First-principles data

We ran r²SCAN+rVV10 on a surface O atom (bonded to 3 La, and to Zr of the adsorbate; 0.3 Å below the adsorbate-free surface's top heavy atom) beside the adsorbed product of the step O-Zr(NEtMe)3* + H2O → O-Zr(NEtMe)2(OH)* + HNEtMe (earlier: Zr(NEtMe)4 binds at O-H and loses NEtMe as HNEtMe) on hydroxylated (0001) surface of hexagonal La2O3 with 10.0 OH groups per nm² (adsorption density 0.83 nm⁻²) (remark: one of several forms of this termination; the surface is metastable, as it has a lower form; the product may have lower forms) and found that its shortest O-La bond distance is 2.57 Å, its maximum bond distance r_max(O–La) is 2.69 Å and its oxygen–zirconium bond distance to the adsorbate is 1.91 Å.